First-principles data

amorphous SiO2 with 4.1 OH per nm², Si atom (in C3H9OSi; bonded to H, O and C, and to O of the surface) of the adsorbed product of the step O-H* + SiHMe(OEt)2 → O-SiHMe(OEt)* + EtOH, coverage 0.69 per nm² / r2SCAN ΔSCF on r2SCAN+rVV10 geometries (remark: its lab check passed, but had no case like this; one small patch, and a learned potential made the glass; the surface is metastable, as it has a lower form; the product may have lower forms) / E_B(Si 2p3/2) (adsorbate-free surface E_vac = 0, calibrated to one experimental line) 107.51 eV / ΔE_B(Si 2p3/2) relative to the substrate line -1.35 eV / Si 2p3/2 XPS shift due to initial-state effects, measured from the substrate's own peak -1.40 eV / core-hole screening contribution to the Si 2p3/2 BE shift relative to the substrate signal 0.05 eV
clean Ge(100)-p(2×2) surface with asymmetric dimers, Si atom (in Cl5Si2; bonded to 3 Cl and Si) of reacted Si2Cl6 (split into Cl5Si2 (on Ge) and Cl (on Ge)), coverage 0.78 per nm² / HSE06 ΔSCF on r2SCAN+rVV10 geometries (remark: its lab check passed, but had no case like this; other products may be lower) / E_B(Si 2p3/2) (adsorbate-free surface E_vac = 0, calibrated to one experimental line) 107.67 eV
hydroxylated monoclinic HfO₂(-111) slab carrying 2.3 terminal OH groups, 2.3 bridging OH groups and 2.3 H₂O molecules per square nanometer of surface, Si atom (in Cl4Si2; bonded to Cl and Si, and to 2 O of the surface) of reacted Si2Cl6 (split into Cl4Si2 (on O) and 2 × Cl (on Hf)), coverage 0.76 per nm² / HSE06 ΔSCF on r2SCAN+rVV10 geometries (remark: its lab check passed, but had no case like this; other products may be lower) / E_B(Si 2p3/2) (adsorbate-free surface E_vac = 0, calibrated to one experimental line) 107.31 eV
wurtzite ZnO(10-10) bearing 11.9 F per nm² after fluorination, Si atom (in ClH2Si; bonded to 2 H and Cl, and to F of the surface) of reacted SiH2Cl2 (split into ClFH2Si (with F from the slab, with no bond to the surface) and Cl (on Zn)), coverage 0.75 per nm² / r2SCAN ΔSCF on r2SCAN+rVV10 geometries (remark: its lab check passed, but had no case like this; the surface is metastable, as it has a lower form; other products may be lower) / E_B(Si 2p3/2) (adsorbate-free surface E_vac = 0, calibrated to one experimental line) 108.91 eV
dimerized (100) surface of Si₀.₅Ge₀.₅ with (2×1) periodicity and one chlorine atom adsorbed on each dimer atom, surface Si atom (bonded to Si and 2 Ge, and to N of the adsorbate; 1.9 Å below the adsorbate-free surface's top heavy atom) beside reacted Hf(NMe2)4 (turned into C8H24ClHfN4 (with Cl from the slab, on Si)), coverage 0.82 per nm² / r2SCAN ΔSCF on r2SCAN+rVV10 geometries (remark: its lab check passed, but had no case like this; one random arrangement of the alloy; other products may be lower; less sure, as electrons probably drifted into a level that the hole pulls down) / E_B(Si 2p3/2) (adsorbate-free surface E_vac = 0, calibrated to one experimental line) 106.01 eV / ΔE_B(Si 2p3/2) relative to the substrate line 0.70 eV / core-hole screening contribution to the Si 2p3/2 BE shift relative to the substrate signal 0.14 eV
bare C54-TiSi2(001), Si atom (bonded to 2 Si and 2 Ti of the surface) of reacted SiI4 (split into Si (on Si and Ti) and 4 × I (on Ti)), coverage 0.64 per nm² / r2SCAN ΔSCF on r2SCAN+rVV10 geometries (remark: its lab check passed, but had no case like this; the thin slab distorts; the surface is metastable, as it has a lower form; other products may be lower) / Si 2p3/2 binding energy (referenced to the Fermi level, calibrated to one measured line) 98.23 eV / ΔE_B(Si 2p3/2) relative to the substrate line -0.74 eV / Si 2p3/2 XPS shift due to initial-state effects, measured from the substrate's own peak -0.73 eV / core-hole screening contribution to the Si 2p3/2 BE shift relative to the substrate signal -0.01 eV
hydroxylated β-Ga2O3(010), with 5.8 terminal OH and 5.8 bridging OH per nm², Si atom (in Cl5Si2; bonded to 2 Cl and Si, and to 2 O of the surface) of the adsorbed product of the step O-H* + Si2Cl6 → O-Si(SiCl3)Cl2* + HCl (SiCl3 = trichlorosilyl), coverage 0.73 per nm² / PBEsol ΔSCF on r2SCAN+rVV10 geometries (remark: its lab check passed, but had no case like this; the product may have lower forms) / E_B(Si 2p3/2) (adsorbate-free surface E_vac = 0, calibrated to one experimental line) 107.16 eV
non-crystalline Si₂N₂O with 1.7 NH₂, 3.4 OH and 3.4 NH terminations per nm², surface Si atom (bonded to 2 O and N, and to O of the adsorbate; 1.7 Å below the adsorbate-free surface's top heavy atom) beside reacted O3 (split into O2 (on Si) and H2NO (with NH2 from the slab, with no bond to the surface)), coverage 0.85 per nm² / HSE06 ΔSCF on r2SCAN+rVV10 geometries (remark: its lab check passed, but had no case like this; one small patch, and a learned potential made the glass; the surface is metastable, as it has a lower form; other products may be lower) / E_B(Si 2p3/2) (adsorbate-free surface E_vac = 0, calibrated to one experimental line) 107.34 eV / ΔE_B(Si 2p3/2) relative to the substrate line 0.64 eV